Computed values

We ran ωB97M-V//ωB97X-D3(BJ) on the gas-phase dissociation SeI2⁺ → SeI⁺ + I (remark: not checked against measurements) and found that its dissociation energy at 0 K is 1.67 eV. When a t-ZrO2 (001) slab in vacuum (P42/nmc, 8 cation layers) (indexed with a = 3.6 Å, b = 3.6 Å, c = 5.2 Å, 2 × (O → 2 F) per 26 Å² surface cell on each side) is calculated with LDA on r2SCAN+rVV10 geometries (remark: not checked against measurements), the energy of the crystal that it was cut from relative to the bulk monoclinic (P21/c) phase is 54.7 meV per cation. We ran HSE06 on r2SCAN geometries on an H atom (neighbours In at 1.80 Å (which has 4 O), In at 2.05 Å (5 O); nearest O at 2.53 and 2.84 Å) at interstitial H (charge -1; as H on metal; nearest metals In at 1.8 Å, In at 2.0 Å, Zn at 3.0 Å, Zn at 3.0 Å and Zn at 3.2 Å) in amorphous phase of In-Ga-Zn-O with 1:1:4 cation stoichiometry (remark: such values missed their lab check, which had only other elements; a learned potential made the glass; usually not the lowest form at this charge; includes a lasting rearrangement of the glass) and found that its quadrupole coupling C_Q of ²H is 0.073 MHz and its field-gradient asymmetry η is 0.06. We ran r2SCAN on polar orthorhombic Hf0.5Zr0.5O2 (space group 29) with cation-site Y at 6.25% and compensating O vacancies on 1.56% of the O sublattice ((001) thin film, in-plane biaxial strain -2%, one Hf15Zr15Y2O63 quasirandom supercell, homogeneous ferroelectric switching along the polar/spacer layer-exchange path) (remark: the same calculation in r2SCAN+rVV10 missed its lab check; real films switch at far lower fields) and found that its intrinsic coercive field from the path's steepest slope (forward) is 10.6 MV/cm and its intrinsic coercive field from the path's steepest slope (backward) is 8.1 MV/cm. We ran r2SCAN on HSE06 geometries on Nb substituting for Si in α-quartz silicon dioxide (charge 0, spin 1/2, about C2 symmetry, nucleus: Si with 4 O at 1.61 Å, 3.22 Å from the atom with the most spin, mean of 2 alike) (remark: the isotropic part lacks core polarization) and found that its isotropic ²⁹Si hyperfine coupling a is -3.72 MHz and its axial ²⁹Si hyperfine coupling b (A∥ = a + 2b) is -0.79 MHz. We ran HSE06 on r2SCAN geometries on an In atom (bonded to 6 O; 3.39 Å from the defect) at interstitial H (charge -1; as H on metal; nearest metals Zn at 1.7 Å, In at 1.8 Å, Zn at 3.0 Å, In at 3.2 Å and In at 3.3 Å) in amorphous In-Zn oxide (In:Zn = 2:1) (remark: such values missed their lab check, which had only other elements; a learned potential made the glass; usually not the lowest form at this charge) and found that its quadrupole coupling C_Q of ¹¹⁵In is 289 MHz. When H at an interstitial site in amorphous In-Ga-Zn oxide (In:Ga:Zn = 1:4:1 at. ratio) (charge: -1, H–Ga bond: 1.56 Å, nearest O to H: 2.40 Å) is calculated with r2SCAN (remark: a learned potential made the glass; this method's wavenumbers just missed their lab check), the highest harmonic wavenumber of H is 1887 cm-1 and the Bader charge of H is -0.41 e. We ran rev-vdW-DF2 on the CH3N(C)CHCH(O)N(CH3)CH3 adsorbate on Co(0001) and found that its shortest bond from adsorbate C to surface Co is 1.83 Å, its shortest bond from adsorbate N to surface Co is 2.14 Å, its shortest bond from adsorbate O to surface Co is 1.89 Å, its longest C-N bond length within the adsorbate is 1.52 Å, its C-C bond length within the adsorbate is 1.54 Å and its C-O bond length within the adsorbate is 1.37 Å. We ran detailed balance with unit sticking on rev-vdW-DF2 on SiF3CH3 adsorbed on the Si-terminated C54 TiSi2(111) surface (remark: this method missed its lab check on binding energies) and found that its log10 of the desorption rate constant in s⁻¹ (200 °C) is 13.1, its log10 of the desorption rate constant in s⁻¹ (300 °C) is 13.4 and its log10 of the desorption rate constant in s⁻¹ (400 °C) is 13.6. We ran rev-vdW-DF2//r2SCAN+rVV10 on the reaction O-H* + MoO2Br2 → O-MoOBr2(OH)* on OH-terminated amorphous HfO2 (6.7 OH nm⁻²) (slab cell with a surface area of 1.19 nm²) (remark: not checked against measurements; one patch of a glass that a learned potential made) and found that its reaction energy (from the separated reactants to the adsorbed products) is -1.26 eV. We ran r2SCAN+rVV10 with HSE06 band edges on Be substituting for In in ZB indium(III) phosphide (optimal growth conditions for doping, Be at -0.22 eV and In at -0.22 eV on a chemical-potential scale where the pure elements are 0) (remark: not checked against measurements) and found that its formation energy with Fermi level at valence band top (charge +1) is 1.98 eV, its formation energy with Fermi level at valence band top (charge -1) is 1.30 eV and its formation energy with Fermi level in mid gap is 0.59 eV. When CCCC(a) → CCC(a) + C(a), Mo3Si(110), Si termination is calculated with optB88-vdW//rev-vdW-DF2 (remark: not checked against measurements), the reaction energy (each species adsorbed separately) is 0.88 eV. When cleavage through a sheet of interstitial N in the (111) plane of Si (Fd-3m) (1.95 N per nm² or 1 per 4 primitive cells of the plane, neutral cell, cut between atomic planes 2.36 Å apart) is calculated with PBEsol on rescaled r2SCAN geometries (remark: not checked against measurements; may be of another magnetic state), the change in the rigid work of separation per N atom (from the pure crystal's) is -0.32 eV, the peak traction (in rigid separation, estimated at r2SCAN's peak opening) is 23.4 GPa and the relative change in the peak traction (from the pure crystal's, estimated at r2SCAN's peak opening) is 9.2 %. We ran r2SCAN + spin-orbit coupling + Boltzmann transport with a constant mean free path on tetragonal Cu2Ge2Sr (I4/mmm) (cell and coordinates from the r²SCAN meta-GGA) (remark: not checked against measurements) and found that its transverse orbital magnetoresistance Δρ/ρ (averaged over three axes, with field times mean free path at 100 T nm) is 0.66 %, its transverse orbital magnetoresistance Δρ/ρ (averaged over three axes, with field times mean free path at 1000 T nm) is 21 %, its longitudinal orbital magnetoresistance Δρ/ρ (averaged over three axes, with field times mean free path at 100 T nm) is 0.18 % and its longitudinal orbital magnetoresistance Δρ/ρ (averaged over three axes, with field times mean free path at 1000 T nm) is 7.1 %. We ran LAK on r2SCAN geometries on a Ga atom (bonded to 4 O; 3.18 Å from the defect) at an O vacancy holding one H (charge +1; as H on metal; the missing O was bonded to 2 Ga and 1 Zn; nearest metals Zn at 2.2 Å, Ga at 2.2 Å, Ga at 2.4 Å, Zn at 2.8 Å and Ga at 3.2 Å) in InGaZnO4 in the amorphous state (remark: such values missed their lab check; a learned potential made the glass) and found that its quadrupole coupling C_Q of ⁷¹Ga is -18.2 MHz. We ran CCSD(T)//ωB97X-D3(BJ) on the dissociation of CHFBrI into CHFI and Br in the gas phase (remark: not checked against measurements) and found that its bond dissociation energy at 0 K is 2.72 eV. When diffusion of the Zn_Al-V_Al complex in alpha-aluminum oxide (R-3c) (path: the lowest for long-range travel along one line, charge -4) is calculated with r2SCAN (remark: the pair may not be bound; not checked against measurements), the migration barrier is 2.36 eV. When Pca2_1 HfO2:(La,Ce) with 6.25% La and 3.12% Ce on the cation sublattice and 1.56% charge-compensating V_O on the O sublattice (σ = 0, Hf29La2CeO63 SQS (one configuration), homogeneous P reversal through Pbcm, O anions traversing the metal planes) is calculated with r2SCAN+rVV10 (remark: not checked against measurements), the switching barrier is 147.2 meV per formula unit, the energy of the reversed state relative to the start, with the dopants left in place is -1.2 meV per formula unit and the spontaneous polarization (half the charge switched along c) is 68.8 μC/cm². We ran rev-vdW-DF2 on H transfer from adsorbed Mo(N(CH3)2)4 to the surface to form Mo(CH3NCH2)(N(CH3)2)3* + H* on Mo(110) already covered with 14.3 Si atoms/nm² (lateral cell area: 1.75 nm²) (remark: this method missed its lab check on clean surfaces' barriers) and found that its energy of the transition state relative to the gas-phase reactant is -0.74 eV. We ran rev-vdW-DF2 on RhCl(CO)2* → RhCl(CO)* + CO* on Rh(111) with 7.9 CO/nm² preadsorbed (lateral cell area: 1.01 nm²) (remark: this method missed its lab check on clean surfaces' barriers) and found that its energy of the transition state less that on the clean surface, both relative to the gas is 1.38 eV. When dimethylbis(methylcyclopentadienyl)hafnium adsorbed on a full inhibitor layer of acetic acid (bound by AcOH + NH2* → C2H3O2* + NH3; 4.3 per nm²) on amorphous Si3N4 with 4.3 NH2 and 4.3 NH per nm² (1.16 nm² cell) is calculated with transition-state theory on rev-vdW-DF2//r2SCAN+rVV10 (remark: not checked against measurements; one patch of a glass that a learned potential made; the slab has a lower form; with estimated vibrations), the Arrhenius activation energy of molecular desorption (250 °C) is 0.72 eV, the log10 of the rate constant of molecular desorption in s⁻¹ (150 °C) is 9.8, the log10 of the rate constant of molecular desorption in s⁻¹ (250 °C) is 11.4 and the log10 of the rate constant of molecular desorption in s⁻¹ (350 °C) is 12.5. When Gd-doped monoclinic HfO2 (P21/c) with Gd on 6.25% of cation sites and charge-compensating vacancies on 1.56% of O sites (epitaxially strained to the (001) plane of the polar phase at -3% biaxial strain, in its own lowest-energy orientation, single Hf30Gd2O63 SQS) is calculated with HSE06 on r2SCAN+rVV10 geometries (remark: not checked against measurements; 4f levels left out), the calculated band gap (counting any defect levels) is 5.35 eV. When the reaction Hf(NEtMe)4 → C12H31HfN4* + H* (by C-H scission; Hf(NEtMe)4 = tetrakis(ethylmethylamido)hafnium) at a full inhibitor layer of butanethiol (bound by BuSH → C4H9S* + ½ H2; 6.1 per nm²), less one molecule per cell, on bare Cu(111) (1.48 nm² cell, gas at 10 Pa) is calculated with transition-state theory on optB88-vdW//r2SCAN+rVV10 (remark: not checked against measurements; an unconfirmed saddle; with estimated vibrations), the Arrhenius activation energy of the reaction from the adsorbed state (250 °C) is 2.06 eV, the log10 of the rate constant of the reaction from the adsorbed state in s⁻¹ (250 °C) is -7.4 and the log10 of the reaction probability per collision (250 °C) is -20.0. When W-doped polar orthorhombic (Pca2_1) Hf0.5Zr0.5O2 with W on 6.25% of the cation sites and compensating vacancies on 3.12% of the cation sites (no applied stress, one quasirandom Zr15Hf14W2O64 supercell, lowest-energy route found for polarity inversion of 32 f.u., path unconstrained) is calculated with LDA (remark: not checked against measurements), the switching barrier is 27.1 meV per formula unit. When N substituting for Si in zinc-blende GeSi (an ordered alloy, charge -1, atom: Ge with 1 N at 1.95 Å and 3 Si at 2.39 to 2.47 Å, 1.9 Å from the defect) is calculated with HSE06 ΔSCF on r2SCAN geometries (remark: such values missed their lab check; metastable, as the same atoms form a lower defect; one k-point can split like atoms by about 0.3 eV), the core-level Ge 2p binding-energy shift (relative to the perfect crystal) is 0.25 eV. We ran scalar-relativistic r2SCAN on an isolated Mn⁰–Fe⁰ atom pair (energetically lowest electronic state obtained) and found that its energy of the next electron configuration found above the lowest (0.2 Å apart) is 0.22 eV, its energy of the next electron configuration found above the lowest (0.25 Å apart) is 0.27 eV, its energy of the next electron configuration found above the lowest (0.3 Å apart) is 0.09 eV, its energy of the next electron configuration found above the lowest (0.5 Å apart) is 0.24 eV, its energy of the next electron configuration found above the lowest (0.6 Å apart) is 0.34 eV and its energy of the next electron configuration found above the lowest (0.7 Å apart) is 0.27 eV. When O loss from CO2* to give CO* and O* on the Si-terminated (10-11) facet of hexagonal-phase MoSi2 is calculated with rev-vdW-DF2 (remark: not checked against measurements), the reaction energy (each species adsorbed separately) is -1.01 eV. When ThCr2Si2-type As2LaPd2 (cell and coordinates from the r²SCAN meta-GGA) is calculated with r2SCAN, the ballistic conductance per area (across the (001) plane) is 0.443 ×10¹⁵ S/m², the ballistic conductance per area (across the (100) plane) is 0.352 ×10¹⁵ S/m², the ballistic conductance per area (across the (110) plane) is 0.364 ×10¹⁵ S/m², the ballistic conductance per area (across the (101) plane) is 0.373 ×10¹⁵ S/m² and the ballistic conductance per area (across the (111) plane) is 0.374 ×10¹⁵ S/m². When L12 Pd3Sc (Pm-3m) is calculated with PBEsol (remark: not checked against measurements), the squared Drude plasma energy is 23.2 eV². When an isolated Cd⁰–La⁰ atom pair (pair energy minus the sum of the isolated-atom energies, lowest state found) is calculated with scalar-relativistic ωB97M-V (remark: not checked against measurements), the interaction energy (0.35 Å apart) is 9736.7 eV, the interaction energy (0.4 Å apart) is 6797.2 eV, the interaction energy (0.45 Å apart) is 4880.2 eV, the interaction energy (0.5 Å apart) is 3588.5 eV, the interaction energy (0.6 Å apart) is 1989.1 eV and the interaction energy (0.7 Å apart) is 1167.0 eV. We ran r2SCAN+rVV10//rev-vdW-DF2 on CNH adsorbed on Pt(111) (remark: the same calculation in rev-vdW-DF2 missed its lab check) and found that its formation energy (against CH4(g), NH3(g) and H2(g)) is 1.76 eV. We ran PBEsol on orthorhombic CaInPt (Pnma) (relaxed using the r2SCAN functional, b the shortest axis and c the longest) and found that its mean Fermi velocity is 6.26 ×10⁵ m/s.